Computed values

* interstitial H near the interface of amorphous SiO2 on amorphous InGaZnO4 (model 2), 0.4 Å into the amorphous SiO2 from interface 2, bonded to 1 O at charge +1, bonded to 1 Zn at charge -1: HISS (remark: one site in one model; shallow levels aren't counted; its depth differs with its charge) Fermi-level-independent charge state in the band gap of amorphous InGaZnO4 1 e